Calculated properties

r²SCAN gives a neutral vacancy on the O sublattice (4-fold site) in KLiTa2O6 (space group R3, rhombohedral) (30-atom supercell, referenced to the pure elements) an E_f of 6.54 eV.

PET-OMAD-S+D3(BJ) (machine-learned potential) predicts that a neutral O vacancy (site 4 of 8) in SiO2 (space group P1) (24-atom cell, Si-rich) has an E_f of 1.39 eV.

GGA-PBE predicts that a neutral vacancy on the Ga sublattice in In3GaO6 (space group R3, rhombohedral) (40-atom supercell, referenced to the pure elements) has an E_f of 9.09 eV.

optB88-vdW predicts that a neutral vacancy on the I sublattice in CdI2-type ferrous iodide (I-rich environment, 24 atoms per supercell) (remark: doubtful: it includes the strain energy of another functional's geometry) has an E_f of 1.84 eV.